DFT results

Within GGA-PBE, WTiO5 (I4mm, No. 107) (at p = 20 GPa) is found to have a volume of 14.6 Å3/atom.
Within GGA-PBE, CaFeCoBi2 (I-4m2) is found to have a volume of 23.1 Å3/atom.